At the DFT-HSE06 level, a (11-20) slab of MgHg2ZnS4 (space group R3m) (8.0 Å slab) shows a surface energy per unit area of 0.3 J/m^2. At the HSEsol level, the (010) surface of TaNb2Mo3 (space group Amm2) (8.0 Å film) (remark: doubtful: it includes the strain energy of another functional's geometry) shows a surface energy per unit area of 3.5 J/m^2. According to DFT-PBEsol, a (001) slab of Ti5Ir6Zn (space group Immm) (12.3 Å slab) has a surface energy per unit area of 2.7 J/m^2. At the DFT-PBEsol level, a (100) slab of AuInTe2 (space group P21) (13.7 Å slab) shows a surface energy per unit area of 0.1 J/m^2. At the DFT (LDA) level, a (100) slab of CuGe2As3 (space group Imm2) (7.9 Å slab) (remark: doubtful: it includes the strain energy of another functional's geometry) shows a surface energy per unit area of 0.8 J/m^2. At the DFT-PBEsol level, the (110) surface of Ti5Co3Al2 (space group P4/mmm) (6.1 Å film) shows a surface energy per unit area of 2.0 J/m^2. According to PET-MAD-S 1.6 (machine-learned potential), a (11-20) slab of PbSn2S3 (space group P-3m1) (4.1 Å slab) has a surface energy per unit area of 0.1 J/m^2. According to MACE-MPA-0 (machine-learned potential), a (100) slab of Co2PtNi4 (space group Imm2) (6.3 Å slab) has a surface energy per unit area of 2.4 J/m^2. At the PET-OMAD-S (machine-learned potential) level, the (11-20) surface of ScSH (space group P-6m2) (8.7 Å film) shows a surface energy per unit area of 1.4 J/m^2. According to DFT-r2SCAN, a (110) slab of IrRh2Pt (space group P4/mmm) (9.6 Å slab) has a surface energy per unit area of 2.7 J/m^2. According to DFT-PBEsol, a (100) slab of Cu3Sn (space group I4/mmm) (3.8 Å slab) has a surface energy per unit area of 1.2 J/m^2. According to DFT (LDA), a (100) slab of Ti4Co (space group I4/m) (3.5 Å slab) (remark: doubtful: it includes the strain energy of another functional's geometry) has a surface energy per unit area of 2.4 J/m^2. At the DFT-HSE06 level, a (010) slab of V3Al (space group Cmmm) (8.5 Å slab) (remark: doubtful: it includes the strain energy of another functional's geometry) shows a surface energy per unit area of 2.0 J/m^2. According to r2SCAN+SOC, the (11-20) surface of CaAu2AgAl2 (space group P-3m1) (11.1 Å film) (remark: doubtful: it includes the strain energy of another functional's geometry) has a surface energy per unit area of 1.1 J/m^2. According to DFT-r2SCAN, a (110) slab of ruthenium monohydride (space group Fm-3m) (7.0 Å slab) has a surface energy per unit area of 2.4 J/m^2. According to DFT-PBEsol, a (111) slab of Rh3Sn (space group Pm-3m) (11.3 Å slab) has a surface energy per unit area of 1.6 J/m^2. According to vdW-DF2, the (001) surface of TiMoSi (space group Pnma) (8.0 Å film) (remark: doubtful: it includes the strain energy of another functional's geometry) has a surface energy per unit area of 2.0 J/m^2. According to DFT-PBEsol, a (010) slab of CeCoC2 (space group Cc) (5.2 Å slab) has a surface energy per unit area of 1.6 J/m^2. At the DFT-r2SCAN level, a (10-10) slab of Sc6PtTe2 (space group P-62m) (13.4 Å slab) shows a surface energy per unit area of 0.8 J/m^2. At the DFT-PBEsol level, a (11-20) slab of TiAgIn (space group P63/mmc) (7.0 Å slab) shows a surface energy per unit area of 1.3 J/m^2. At the DFT-r2SCAN level, a (10-10) slab of Nb2CrFe3 (space group P63/mmc) (4.2 Å slab) (remark: doubtful) shows a surface energy per unit area of 2.7 J/m^2. At the MACE-MPA-0 (machine-learned potential) level, a (111) slab of Mn3Ir (space group Pm-3m) (8.2 Å slab) shows a surface energy per unit area of 2.1 J/m^2. At the rMS-RPBEl level, a (10-10) slab of Mg5Bi (space group P-62m) (14.4 Å slab) (remark: doubtful: it includes the strain energy of another functional's geometry) shows a surface energy per unit area of 0.7 J/m^2. At the BLYP level, a (10-10) slab of Sr3AuIn3Ge2 (space group P-62m) (13.0 Å slab) (remark: doubtful: it includes the strain energy of another functional's geometry) shows a surface energy per unit area of 0.5 J/m^2.